Si• dangling bond, back-bonded to C, C and O, near the SiO2/3C-SiC(001) interface, 0.8 Å into the 3C-SiC from interface 2 by DFT-HSE06 (remark: one site in one model; this method failed its lab check) → transition level above valence band of 3C-SiC (+1/0) 1.85 eV